Calculated properties

Within r²SCAN, CaLa2Cu (R-3m) is found to have a lowest optical phonon at the zone centre (negative if imaginary) of 39.62 cm⁻¹.